Cd2Zn2SF6 (Fd-3m) by r2SCAN+SOC → SOC-corrected r2SCAN band gap 3.63 eV
ordered Ba₀.₅Sr₀.₅Te (P4/mmm) by r2SCAN+SOC → SOC-corrected r2SCAN band gap 1.75 eV
RbLi3Zn4F12 (Im-3) by r2SCAN+SOC → SOC-corrected r2SCAN band gap 4.97 eV
barium strontium sulfide (Ba₂SrS₃) (Immm) by r2SCAN+SOC → SOC-corrected r2SCAN band gap 2.58 eV
magnesium aluminum telluride (MgAl₂Te₄) (R3̄m) by r2SCAN+SOC → SOC-corrected r2SCAN band gap 0.87 eV
TaVRu2Sb2 (Pm) by r2SCAN+SOC → SOC-corrected r2SCAN band gap 0.46 eV
lithium calcium tantalum selenide (Li₃Ca₂TaSe₆) (C2/m) by r2SCAN+SOC → SOC-corrected r2SCAN band gap 1.01 eV
strontium tungsten oxide (SrWO₄) (P4/nbm) by r2SCAN+SOC → SOC-corrected r2SCAN band gap 4.26 eV
K3Na2TlBr6 (C2/m) by r2SCAN+SOC → SOC-corrected r2SCAN band gap 3.86 eV
P₂TeSe₆ (R3) by r2SCAN+SOC → SOC-corrected r2SCAN band gap 1.30 eV
sodium calcium actinium oxide (NaCa₂AcO₄) (I4/mmm) by r2SCAN+SOC → SOC-corrected r2SCAN band gap 2.94 eV
NaCaIrH6 (F-43m) by r2SCAN+SOC → SOC-corrected r2SCAN band gap 3.51 eV
B8O (Cm) by r2SCAN+SOC → SOC-corrected r2SCAN band gap 2.45 eV
intermetallic SrCaHgPb (F4̄3m) by r2SCAN+SOC → SOC-corrected r2SCAN band gap 0.00 eV
C₁₃H₁₆O₂ (P1̄) by r2SCAN+SOC → SOC-corrected r2SCAN band gap 2.78 eV
tantalum oxide (Ta₂O₅) (C2/m) by r2SCAN+SOC → SOC-corrected r2SCAN band gap 2.81 eV [experiment: Ta2O5 (phase not stated): band gap = 4.1 eV (approximate value)]
magnesium indium chloride (MgIn₆Cl₈) (R3̄) by r2SCAN+SOC → SOC-corrected r2SCAN band gap 2.73 eV
calcium titanium oxide (CaTi₂O₅) (Pbam) by r2SCAN+SOC → SOC-corrected r2SCAN band gap 3.10 eV
Ag2GaBS4 (I-4) by r2SCAN+SOC → SOC-corrected r2SCAN band gap 2.09 eV
cesium calcium cadmium phosphide (Cs₂CaCdP₂) (P4̄m2) by r2SCAN+SOC → SOC-corrected r2SCAN band gap 1.42 eV
cesium aluminum chloride (CsAlCl₄) (Pnma) by r2SCAN+SOC → SOC-corrected r2SCAN band gap 6.32 eV
C₄H₁₂N₁₂Na₂O₆ (C2/m) by r2SCAN+SOC → SOC-corrected r2SCAN band gap 2.07 eV
cesium zinc hydride (Cs₃ZnH₅) (I4/mcm) by r2SCAN+SOC → SOC-corrected r2SCAN band gap 3.12 eV
BaCuSb (I41md) by r2SCAN+SOC → SOC-corrected r2SCAN band gap 0.35 eV